adsorbate-free Co (0001) facet, surface Co atom (bonded to 9 Co, and to 2 N of the adsorbate; level with the adsorbate-free surface's top heavy atom) beside intact adsorbed N2O, adsorbed at an areal density of 1.19/nm² by RPBE ΔSCF on r2SCAN+rVV10 geometries (remark: at best metastable, as a reacted form is lower; about the mean of a spin-split line) => core-level Co 2p3/2 binding-energy shift (relative to the substrate's own line) -0.14 eV
bare CoSi₂(111) slab whose topmost trilayer is Si–Co–Si, surface Co atom (bonded to 7 Si, and to Ti of the adsorbate; 0.5 Å below the adsorbate-free surface's top heavy atom) beside intact adsorbed TiI4, adsorbed at an areal density of 0.91/nm² by RPBE ΔSCF on r2SCAN+rVV10 geometries (remark: its lab check passed, but had no case like this; partly dissociated, with a bond stretched by over 18%; at best metastable, as a reacted form is lower) => core-level Co 2p3/2 binding-energy shift (relative to the substrate's own line) 0.25 eV